First-principles data

Langmuir–Hinshelwood step cyclo[C(O)CCHCH₂CCHCHCH₂](a) + O(a) → cyclo[C(O)CCHCHCCHCHCH₂](a) + OH(a) over Rh(211) by harmonic transition-state theory on optB88-vdW//rev-vdW-DF2 (remark: the same calculation in rev-vdW-DF2 missed its lab check on barriers) => log₁₀(k_1/s⁻¹), forward step, per site with θ = 1 for each adsorbed reactant, T = 200 °C 1.2, log₁₀(k_1/s⁻¹), forward step, per site with θ = 1 for each adsorbed reactant, T = 300 °C 3.2, log₁₀(k_1/s⁻¹), forward step, per site with θ = 1 for each adsorbed reactant, T = 400 °C 4.6, log10 of the reverse rate constant in s⁻¹ at 300 °C, per site at unit coverages -0.5
isolated Lu⁰–Tl⁰ atom pair, lowest electronic state found, classical scattering, repulsive part of the potential, vs. center-of-mass energy by scalar-relativistic LDA (remark: not checked against measurements) => σ_m at 100 eV 5.72 Å², σ_m at 300 eV 3.73 Å², σ_m at 1000 eV 2.21 Å², σ_m at 3000 eV 1.30 Å²
bare molybdenum(110), H2 adsorbed on a full inhibitor layer of diethyl sulfide (bound by Et2S → C2H5S* + C2H5*; 2.6 per nm²), supercell area of 1.54 nm² by rev-vdW-DF2//r2SCAN+rVV10 (remark: r2SCAN+rVV10 missed its lab check on layers' densities and losses; the reference surface relaxed to a lower form) => non-dissociative adsorption energy (negative if bound) -0.07 eV
gas-phase reaction e + CH₃CHFCH₃ → CH₃CFCH₃ + H⁺ + 2e, parent molecule: 2-fluoropropane by PBE0-D3(BJ)//ωB97X-D3(BJ) => thermodynamic threshold energy at 0 K 17.56 eV